Computed values

DFT-PBE predicts that CoNi5Al6 [P2/m] (biaxially strained by -1.6% in the (001) plane) has a cell length a of 6.331 angstrom, a lattice constant b of 2.850 angstrom, a cell length c of 8.227 angstrom, a calculated density of 5.990 g/cm3, an avg. NN distance rNN of 2.474 angstrom and a shortest center-to-vertex distance in the Co coordination polyhedron of 2.460 angstrom.
DFT-PBEsol gives CaMg4Yb [P-6m2] a cell length a of 6.220 angstrom, a cell length c of 9.827 angstrom, a calculated density of 3.130 g/cm3 and an avg. NN distance rNN of 3.218 angstrom.
DFT-PBE gives PrFe9Si4 [I4/mcm] a cell length a of 7.830 angstrom and a cell length c of 11.52 angstrom.
DFT-PBEsol predicts that Cu3Mn [Pmmm] has a cell length a of 2.505 angstrom, a lattice constant b of 3.675 angstrom, a cell length c of 5.114 angstrom, a calculated density of 8.660 g/cm3, an avg. NN distance rNN of 2.505 angstrom and a shortest center-to-vertex distance in the Mn coordination polyhedron of 2.505 angstrom.
DFT-r2SCAN predicts that TiTaN2 [P3m1] (biaxially strained by +0.8% in the (0001) plane) has a cell length a of 3.211 angstrom, a cell length c of 5.677 angstrom, a calculated density of 8.416 g/cm3, an avg. NN distance rNN of 1.977 angstrom, a shortest center-to-vertex distance in the Ta coordination polyhedron of 2.017 angstrom and a d_max from Ta to its first coordination shell of 2.114 angstrom.
Experiment gives unstrained BiSe (P-3m1) a = 5.99 Å (298 K) and a density of 7.98 g/cm³. PBE+D3(BJ) gives nevskite (BiSe) [P-3m1] (biaxially strained by -4.5% in the (0001) plane) a cell length a of 4.031 angstrom, a cell length c of 23.96 angstrom, a calculated density of 8.509 g/cm3, an avg. NN distance rNN of 2.904 angstrom, a shortest center-to-vertex distance in the Se coordination polyhedron of 2.836 angstrom and a d_max from Se to its first coordination shell of 3.058 angstrom.
Measurements on NiI2 (CdCl2 type, R-3m) at ambient pressure find a = 3.892 Å. Measurements on NiI2 (hexagonal, R-3m) at ambient pressure find a density of 5.834 g/cm³. rev-vdW-DF2 predicts that NiI2 [R-3m] (at p = 3 GPa) has a cell length a of 3.822 angstrom, a cell length c of 18.29 angstrom, a calculated density of 6.726 g/cm3, an avg. NN distance rNN of 2.672 angstrom and an average distance from the I site to its 3 nearest neighbors of 2.672 angstrom.
DFT-PBEsol gives Cs2Pb2Br3Cl3 [R-3m] (-1% biaxial strain in the (0001) plane) a cell length a of 8.034 angstrom, a cell length c of 20.15 angstrom, a calculated density of 4.540 g/cm3, an avg. NN distance rNN of 3.082 angstrom, a shortest center-to-vertex distance in the Pb coordination polyhedron of 2.800 angstrom and a d_max from Pb to its first coordination shell of 2.929 angstrom.
DFT-PBEsol predicts that a two-dimensional crystal of ordered InTe0.5Se0.5 has a cell length a of 4.145 angstrom, an avg. NN distance rNN of 2.734 angstrom and a distance between the outermost atomic planes of 5.440 angstrom.
DFT-PBE predicts that Ta2AsP [Imm2] (-2.25% biaxial strain in the (001) plane) has a cell length a of 3.303 angstrom, a lattice constant b of 3.343 angstrom, a cell length c of 11.87 angstrom, a calculated density of 11.85 g/cm3, an avg. NN distance rNN of 2.539 angstrom and a shortest center-to-vertex distance in the As coordination polyhedron of 2.584 angstrom.
Experiment gives BP (F-43m) a = 4.538 Å (zincblende, 298 K) and a density of 2.97 g/cm³ (sphalerite, theoretical (X-ray) density). DFT-PBE predicts that zincblende BP [F-43m] has a cell length a of 4.546 angstrom, a calculated density of 2.954 g/cm3 and an avg. NN distance rNN of 1.969 angstrom.
PBE+U gives CaNi2B2O7 [R-3c] a cell length a of 4.932 angstrom and a cell length c of 47.58 angstrom.
DFT-PBEsol gives Cu2FeSiTe4 [Fmm2] a cell length a of 8.310 angstrom, a lattice constant b of 8.334 angstrom, a cell length c of 11.71 angstrom, a calculated density of 5.908 g/cm3, an avg. NN distance rNN of 2.536 angstrom and a shortest center-to-vertex distance in the Cu coordination polyhedron of 2.526 angstrom.
DFT-r2SCAN gives TiNb3CN3 [P4/mmm] (biaxially strained by +1% in the (001) plane) a cell length a of 4.436 angstrom, a cell length c of 4.363 angstrom, a calculated density of 7.362 g/cm3, an avg. NN distance rNN of 2.182 angstrom, a shortest center-to-vertex distance in the Nb coordination polyhedron of 2.182 angstrom and a d_max from Nb to its first coordination shell of 2.218 angstrom.
DFT-PBEsol predicts that FeCoNi2 [R3m] (at p = 6 GPa) has a cell length a of 3.903 angstrom, a cell length c of 19.07 angstrom, a calculated density of 9.193 g/cm3, an avg. NN distance rNN of 2.343 angstrom, a shortest center-to-vertex distance in the Co coordination polyhedron of 2.287 angstrom and a d_max from Co to its first coordination shell of 2.777 angstrom.
DFT-PBE predicts that a sheet of SbVTe4 (+1.5% uniaxial strain in its plane, at right angles to a shortest lattice vector) has a cell length a of 3.742 angstrom, a lattice constant b of 7.436 angstrom, an avg. NN distance rNN of 2.772 angstrom, a distance between the outermost atomic planes of 3.416 angstrom, a shortest center-to-vertex distance in the Te coordination polyhedron of 2.713 angstrom and a d_max from Te to its first coordination shell of 3.014 angstrom.
PBE+U predicts that Sc2Cr2Fe2O9 [Pbam] has a cell length a of 6.498 angstrom, a lattice constant b of 8.362 angstrom and a cell length c of 6.560 angstrom.
DFT-PBEsol gives FeCo3 [Cmmm] (biaxially strained by +2.4% in the (001) plane) a cell length a of 5.057 angstrom, a lattice constant b of 7.118 angstrom, a cell length c of 2.439 angstrom, a calculated density of 8.800 g/cm3, an avg. NN distance rNN of 2.439 angstrom and a shortest center-to-vertex distance in the Co coordination polyhedron of 2.439 angstrom.
PBE+U gives Tl3NiF6 [Fm-3m] a cell length a of 8.845 angstrom.
DFT-PBEsol predicts that PtPd3Ge4 [Pm] has a cell length a of 5.719 angstrom, a lattice constant b of 3.620 angstrom, a cell length c of 6.156 angstrom, a calculated density of 10.49 g/cm3, an avg. NN distance rNN of 2.484 angstrom and a conventional-cell β of 90.02 deg.
DFT-PBEsol gives ordered Hg0.25Zn0.75S0.75Te0.25 [Cm] a cell length a of 14.92 angstrom, a lattice constant b of 3.956 angstrom, a cell length c of 6.890 angstrom, a calculated density of 5.697 g/cm3, an avg. NN distance rNN of 2.405 angstrom and a conventional-cell β of 117.2 deg.
PBE+D3(BJ) predicts that In5GaSbBi5 [Pmm2] has a cell length a of 4.875 angstrom, a lattice constant b of 4.876 angstrom, a cell length c of 14.38 angstrom, a calculated density of 8.793 g/cm3, an avg. NN distance rNN of 3.086 angstrom and a shortest center-to-vertex distance in the Bi coordination polyhedron of 3.062 angstrom.
DFT-r2SCAN predicts that NbMoN2 [Imm2] (biaxially strained by -1.5% in the (001) plane) has a cell length a of 2.871 angstrom, a lattice constant b of 11.24 angstrom, a cell length c of 5.082 angstrom, a calculated density of 8.780 g/cm3, an avg. NN distance rNN of 2.180 angstrom and a shortest center-to-vertex distance in the Mo coordination polyhedron of 2.179 angstrom.
DFT-PBE predicts that Fe2Co3Pt [Cmmm] has a cell length a of 4.169 angstrom, a lattice constant b of 12.38 angstrom, a cell length c of 2.846 angstrom, a calculated density of 10.93 g/cm3, an avg. NN distance rNN of 2.450 angstrom and a shortest center-to-vertex distance in the Co coordination polyhedron of 2.424 angstrom.